Simulation summary

Cu4Ge2Se5S [P1, no. 1]
functional: LDA
remark: doubtful: it includes the strain energy of another functional's geometry
formation energy referenced to the Cc phases of Cu2GeSe3 and Cu2GeS3: 10.30 meV/atom

Cu2GeSeS2 [Cc, no. 9]
functional: TM
remark: doubtful: it includes the strain energy of another functional's geometry
formation energy referenced to the Cc phases of Cu2GeSe3 and Cu2GeS3: 8.870 meV/atom